| crystal | space group | system | method | result |
|---|---|---|---|---|
| MnAuNbS4 | P-3m1 | - | r2SCAN+rVV10 | density 6.03 g/cm³; energy above competing phases 22 meV/atom; cohesive energy 4.63 eV/atom; states at Fermi level 0.34 per eV per atom |
| Ag1 K1 O2 Tm1 | P3 | - | DFT-r2SCAN | density 7.12 g/cm³; energy above competing phases 64 meV/atom; states at Fermi level 0.06 per eV per atom |
| Ni2 Si1 Ta1 | Pmn21 | - | DFT-r2SCAN | density 10.82 g/cm³; energy above competing phases 80 meV/atom; cohesive energy 6.03 eV/atom; states at Fermi level 0.62 per eV per atom |
| Cl5 Ir1 Ni1 | C2/m | - | r2SCAN+U+rVV10 | density 4.78 g/cm³; energy above competing phases 6 meV/atom |
| NiZrSnO6 | P212121 | - | r2SCAN+U+rVV10 | density 6.13 g/cm³; energy above competing phases 105 meV/atom |
| Mg1 Sc2 Te6 W1 | P21/m | - | r2SCAN+rVV10 | density 6.32 g/cm³; energy above competing phases 148 meV/atom; cohesive energy 4.18 eV/atom; states at Fermi level 0.10 per eV per atom |
| Cd3 Mn5 O8 | I-43m | - | r2SCAN+U | density 5.35 g/cm³; energy above competing phases 53 meV/atom |
| Al1 Ga2 Sb1 Te6 | P1 | nonmagnetic calculation | r2SCAN+rVV10 | density 5.50 g/cm³; cohesive energy 3.10 eV/atom |
| Ba3 Ni2 O5 | P2221 | - | r2SCAN+U | density 5.74 g/cm³; energy above competing phases 120 meV/atom |
| CdNiO2 | Fd-3m | - | r2SCAN+U | density 7.66 g/cm³; energy above competing phases 68 meV/atom |
| NbCrCo2 | Fm-3m | - | DFT-r2SCAN | density 8.28 g/cm³; energy above competing phases 23 meV/atom; cohesive energy 4.88 eV/atom; states at Fermi level 0.63 per eV per atom |
| Al1 Cd4 P1 Te4 | P21 | - | r2SCAN+rVV10 | density 5.40 g/cm³; energy above competing phases 34 meV/atom; cohesive energy 2.79 eV/atom |
| Co1 Mn2 Sn1 Ti2 | P-3m1 | - | DFT-r2SCAN | density 7.10 g/cm³; energy above competing phases 150 meV/atom; cohesive energy 4.12 eV/atom; states at Fermi level 0.73 per eV per atom |
| Ti4In3B2 | C2/m | - | DFT-r2SCAN | density 6.25 g/cm³; energy above competing phases 37 meV/atom; cohesive energy 4.78 eV/atom; states at Fermi level 0.36 per eV per atom |
| NiAlAsSe | Pca21 | - | r2SCAN+rVV10 | density 4.89 g/cm³; energy above competing phases 314 meV/atom; cohesive energy 3.94 eV/atom; states at Fermi level 0.21 per eV per atom |
| beta-LiUO2(AsO4) | - | - | DFT-r2SCAN | density 5.29 g/cm³; energy above competing phases -7 meV/atom; cohesive energy 5.41 eV/atom |
| Ni1 Sb3 Ti5 | P63/mcm | - | DFT-r2SCAN | density 7.06 g/cm³; energy above competing phases 4 meV/atom; cohesive energy 4.54 eV/atom; states at Fermi level 0.65 per eV per atom |
| Ge2 S6 Si1 | Pna21 | - | r2SCAN+rVV10 | density 2.99 g/cm³; energy above competing phases 24 meV/atom; cohesive energy 3.98 eV/atom |
| N3 Pa1 Re1 | Pnma | - | DFT-r2SCAN | density 12.88 g/cm³; cohesive energy 6.70 eV/atom; states at Fermi level 0.244 per eV per atom |
| Ba3 O16 Y8 Zn1 | P-4m2 | - | DFT-r2SCAN | density 5.10 g/cm³; energy above competing phases 81 meV/atom; cohesive energy 6.48 eV/atom |
| KNbMoO6 | P4bm | - | DFT-PBEsol | density 4.38 g/cm³; energy above competing phases 42 meV/atom |
| La1 Rh1 | Cmcm | - | DFT-r2SCAN | density 8.50 g/cm³; cohesive energy 5.45 eV/atom; states at Fermi level 0.342 per eV per atom |
| Sc2SnTe5 | C2/m | - | r2SCAN+rVV10 | density 5.67 g/cm³; energy above competing phases 50 meV/atom; cohesive energy 3.98 eV/atom; states at Fermi level 0.24 per eV per atom |
| Al1 Cu3 P2 | P3m1 | - | r2SCAN+rVV10 | density 5.05 g/cm³; energy above competing phases 33 meV/atom; cohesive energy 4.14 eV/atom; states at Fermi level 0.23 per eV per atom |